Simulation summary

[r²SCAN ΔSCF on r²SCAN+rVV10 geometries] pristine CoSi₂(111) terminated by a complete Si–Co–Si triple layer, surface Co atom (bonded to 7 Si, and to Ga of the adsorbate; 0.6 Å below the adsorbate-free surface's top heavy atom) beside reacted GaEt3 (split into C4H10Ga (on Co and Si) and C2H5 (on Si)), coverage 0.91 per nm² (remark: its lab check passed, but had no case like this; other products may be lower): ΔBE(Co 2p3/2) vs. the substrate peak = -0.21 eV, initial-state contribution to the Co 2p3/2 core-level shift relative to the substrate peak = -0.05 eV, ΔBE_final(Co 2p3/2) vs. substrate peak = -0.16 eV
[RPBE ΔSCF on r²SCAN+rVV10 geometries] bare Co(0001), surface Co atom (bonded to 2 H and 9 Co; 0.1 Å above the adsorbate-free surface's top heavy atom; one of 2 alike) beside reacted H2 (split into 2 × H (on Co)), coverage 1.19 per nm² (remark: other products may be lower; about the mean of a spin-split line): ΔBE(Co 2p3/2) vs. the substrate peak = -0.16 eV